Computed values

Ba₂Ca₂IBr₇ (Cm) was studied in r2SCAN+D3(BJ), where its mean Ba-site bond distance (CN = 6) equals 3.218 Å.
Ba4AsI5 (C2/m) was studied in hybrid DFT (HSE06), where its mean Ba-site bond distance (CN = 6) equals 3.470 Å.